formula, method, result
"GaP, doped with 10^19.3 cm⁻³ Be, grown at 1000 °C with anion share 0.57 and 10^−1 bar of hydrogen, annealed at 550 °C", VASP (PBEsol), log10 p (cm^-3) 19.30; log10 of the compensating charge density in cm⁻³ 14.7; solute supersaturation Δμ -0.546 eV
"ZnTe, doped with 10^16 cm⁻³ Na, grown at 1000 °C with anion share 1 and 10^−1 bar of hydrogen, annealed at 500 °C", VASP (PBEsol), log10 p (cm^-3) 19.50; acceptor transition level relative to the VBM 0.0447 eV
Si grown at 775 °C and doped with B to 10^20.02 cm⁻³, "HSE (25% exact exchange in Si, 33% in Ge) defect energies with mass action", log10 p (cm^-3) 20.02; solute supersaturation Δμ 0.577 eV
4H-SiC with aluminum doping of 10^18.4 cm⁻³ for a growth temperature of 1600 °C and an anion share of 1, VASP (PBEsol), log10 p (cm^-3) 17.75; log10 of the compensating charge density in cm⁻³ 12.4; solute supersaturation Δμ -1.06 eV
"GaAs with Be impurities at 10^20.7 cm⁻³, grown at 875 °C under conditions corresponding to 1 on a scale from anion-poor (0) to anion-rich (1)", VASP (PBEsol with hybrid band edges), log10 p (cm^-3) 20.20; solute supersaturation Δμ 0.273 eV
Be-doped (10^18.35 cm⁻³) GaAs alloyed with 10% GaP and grown at 1000 °C with an anion share of 0.25, VASP (PBEsol with hybrid band edges), log10 p (cm^-3) 18.34; solute supersaturation Δμ -0.823 eV
"InP, doped with 10^17.8 cm⁻³ Mg, grown at 950 °C with anion share 0.7", our DFT code (r²SCAN), log10 p (cm^-3) 17.74; acceptor transition level relative to the VBM 0.0331 eV; log10 of the compensating charge density in cm⁻³ 13.49; solute supersaturation Δμ -0.758 eV
"SnSe with Na impurities at 10^20.2 cm⁻³, grown at 500 °C under conditions corresponding to 0 on a scale from anion-poor (0) to anion-rich (1)", VASP (PBEsol), log10 p (cm^-3) 20.19; log10 of the compensating charge density in cm⁻³ 18.04; solute supersaturation Δμ -0.0308 eV